Simulation summary

* Ca2Rh3CuSb4 (P-4m2): r²SCAN ωp 4.42 eV, square root of the mean-square Fermi velocity 5.69 ×10⁵ m/s, ρ0λ product 15.0 ×10⁻¹⁶ Ω m², ħω_p,min 3.23 eV, largest principal plasma frequency 4.91 eV, ρ × λ (best axis) 12.3 ×10⁻¹⁶ Ω m²
* tetragonal intermetallic Ir8In (#139): r²SCAN ωp 4.26 eV, square root of the mean-square Fermi velocity 3.00 ×10⁵ m/s, ρ0λ product 8.95 ×10⁻¹⁶ Ω m², ħω_p,min 3.84 eV, largest principal plasma frequency 4.99 eV, ρ × λ (best axis) 6.78 ×10⁻¹⁶ Ω m²
* PtAg2Au4 (C2/m): r²SCAN ωp 6.43 eV, square root of the mean-square Fermi velocity 9.70 ×10⁵ m/s, ρ0λ product 12.1 ×10⁻¹⁶ Ω m², ħω_p,min 4.82 eV, largest principal plasma frequency 8.05 eV, ρ × λ (best axis) 7.74 ×10⁻¹⁶ Ω m²
* orthorhombic intermetallic TaMoPt6 (#25): r²SCAN ωp 3.28 eV, square root of the mean-square Fermi velocity 3.51 ×10⁵ m/s, ρ0λ product 17.9 ×10⁻¹⁶ Ω m², ħω_p,min 1.90 eV, largest principal plasma frequency 4.31 eV, ρ × λ (best axis) 10.8 ×10⁻¹⁶ Ω m²
* monoclinic Sc4SiTe (#15): r²SCAN ωp 1.25 eV, square root of the mean-square Fermi velocity 1.60 ×10⁵ m/s, ρ0λ product 55.3 ×10⁻¹⁶ Ω m², ħω_p,min 1.02 eV, largest principal plasma frequency 1.45 eV, ρ × λ (best axis) 42.8 ×10⁻¹⁶ Ω m²
* Mo12PtSi3 (Pmmm): r²SCAN ωp 3.77 eV, square root of the mean-square Fermi velocity 4.30 ×10⁵ m/s, ρ0λ product 15.8 ×10⁻¹⁶ Ω m², ħω_p,min 2.87 eV, largest principal plasma frequency 4.33 eV, ρ × λ (best axis) 12.3 ×10⁻¹⁶ Ω m²
* tetragonal intermetallic SrAg4In8 (#139): r²SCAN ωp 5.21 eV, square root of the mean-square Fermi velocity 8.80 ×10⁵ m/s, ρ0λ product 17.1 ×10⁻¹⁶ Ω m², ħω_p,min 5.18 eV, largest principal plasma frequency 5.27 eV, ρ × λ (best axis) 16.6 ×10⁻¹⁶ Ω m²
* Ca2La3Ir2 (C2/m): r²SCAN ωp 2.49 eV, square root of the mean-square Fermi velocity 3.16 ×10⁵ m/s, ρ0λ product 26.8 ×10⁻¹⁶ Ω m², ħω_p,min 2.06 eV, largest principal plasma frequency 2.96 eV, ρ × λ (best axis) 20.0 ×10⁻¹⁶ Ω m²
* monoclinic intermetallic Zr8Co2Pt (#12): r²SCAN ωp 2.21 eV, square root of the mean-square Fermi velocity 2.13 ×10⁵ m/s, ρ0λ product 23.7 ×10⁻¹⁶ Ω m², ħω_p,min 2.01 eV, largest principal plasma frequency 2.49 eV, ρ × λ (best axis) 20.6 ×10⁻¹⁶ Ω m²
* Y2NiPt (P21/m): r²SCAN ωp 3.54 eV, square root of the mean-square Fermi velocity 3.88 ×10⁵ m/s, ρ0λ product 16.1 ×10⁻¹⁶ Ω m², ħω_p,min 2.81 eV, largest principal plasma frequency 4.05 eV, ρ × λ (best axis) 12.9 ×10⁻¹⁶ Ω m²
* Ba2PtAu (Amm2): r²SCAN ωp 3.85 eV, square root of the mean-square Fermi velocity 5.73 ×10⁵ m/s, ρ0λ product 20.0 ×10⁻¹⁶ Ω m², ħω_p,min 3.38 eV, largest principal plasma frequency 4.24 eV, ρ × λ (best axis) 17.6 ×10⁻¹⁶ Ω m²
* monoclinic platinum germanide (Pt2Ge3) (#11): r²SCAN ωp 4.59 eV, square root of the mean-square Fermi velocity 6.60 ×10⁵ m/s, ρ0λ product 16.6 ×10⁻¹⁶ Ω m², ħω_p,min 3.21 eV, largest principal plasma frequency 5.16 eV, ρ × λ (best axis) 13.6 ×10⁻¹⁶ Ω m²